Compound & Symmetry & Functional & Result \\
\hline
MgICl & P$\bar{3}$m1 & a fit to the RPA's screening (on r2SCAN's bands) & inverse screening length 1.22 Å⁻¹ \\
Ag$_{3}$TaTe$_{4}$ & P$\bar{4}$3m & r2SCAN+rVV10 & formation energy per atom -0.21 eV per atom \\
Sc2Ir3Si5 & C2/c & r2SCAN & mean atomic volume 15.6 Å3/atom \\
CsRhPtPb2 & Cccm & PBE & net magnetic moment μ 0.00 μB per atom \\
crystal of BP with beryllium doping of 10^18.1 per cm³, thermally annealed at 700 °C following 1100 °C growth at anion share 0.5 under hydrogen at 10^−1 bar & - & VASP (PBEsol with hybrid band edges) & log10 of the hole concentration in cm⁻³ 17.87; acceptor ionisation energy 0.0792 eV; log10 concentration at the solubility limit (at./cm³) 18.90; dopant supersaturation -0.414 eV \\
RaBaPt$_{2}$Si$_{2}$ & P2$_{1}$ & r2SCAN & crystallographic density D$_{x}$ 8.84 g cm⁻³; E$_{compound}$ − E$_{competing}$ phases 2 meV per atom; cohesive energy 5.04 eV per atom; density of states at the Fermi level 0.21 per eV per atom \\
Nd$_{2}$GaAlO$_{6}$ & P2$_{1}$/c & r2SCAN & mean atomic volume 11.1 Å3/atom \\
silicon containing 10^20.34 boron atoms per cm³, grown in a 10^0 bar hydrogen atmosphere at 750 °C and then heat-treated at 500 °C & - & HSE (25% exact exchange in Si, 33% in Ge) defect energies in mass action & log10 of the hole concentration in cm⁻³ 20.29; dopant supersaturation 0.719 eV \\
AcPd$_{2}$Al & R$\bar{3}$m & r2SCAN & mean atomic volume 22.2 Å3/atom \\
BeCN$_{2}$ & Pnma & r2SCAN+rVV10 & net magnetic moment μ 0.00 μB per atom \\
20 µm, 6×10¹⁵ cm⁻³ doped 3C-BN drift region & - & VASP (PBE) & voltage at breakdown 4960 V; electron drift velocity at the breakdown field 1.60 10⁷ cm/s; hole ionisation threshold energy 6.45 eV \\
CsRb$_{2}$BN$_{2}$ & I4/mmm & r2SCAN+rVV10 & formation energy per atom -0.56 eV per atom \\
K$_{2}$NaLu$_{3}$O$_{6}$ & C2/m & r2SCAN & net magnetic moment μ 0.00 μB per atom \\
crystal of germanium grown at 900 °C with gallium impurities at a density of 10^19.75 cm⁻³ & - & our DFT code (r2SCAN) & log10 of the hole concentration in cm⁻³ 19.75; acceptor ionisation energy 0.00847 eV; dopant supersaturation -0.816 eV \\
LiIn$_{2}$S$_{3}$I & Cm & HSE06 & theoretical E$_{g}$^dir 2.28 eV \\
CaPaRu$_{2}$ & Fm$\bar{3}$m & r2SCAN & mean atomic volume 19.2 Å3/atom \\
Pd$_{3}$Zn/Rh(111) slab strained by −1% and held at 285 °C & - & RPBE harmonic vibrations & metal–adsorbate stretching frequency of CO adsorbed atop 413 cm⁻¹; C-O bond stretching frequency of CO in the on-top position 2052 cm⁻¹ \\
NbOBrF2 & P21 & r2SCAN+rVV10 & crystallographic density D$_{x}$ 3.36 g cm⁻³; cohesive energy 5.24 eV per atom \\
ScRu2Sb & Fm-3m & r2SCAN+rVV10 & formation energy per atom -0.67 eV per atom \\
ScMg$_{2}$ & P$\bar{3}$m1 & PBE & theoretical E$_{g}$ 0.00 eV \\
BaPd$_{2}$Ga$_{2}$ & I4/mmm & PBEsol & crystallographic density D$_{x}$ 7.71 g cm⁻³; density of states at the Fermi level 0.54 per eV per atom \\
Sr$_{2}$OI$_{2}$ & Ibam & r2SCAN & static dielectric constant for point-charge screening 9.9 \\
NiAs-type PtPb(21$\bar{3}$0) & - & r2SCAN+rVV10 & WF 4.37 eV \\
cadmium chloride (CdCl$_{2}$) & I4$_{1}$/amd & r2SCAN+D4 & net magnetic moment μ 0.00 μB per atom \\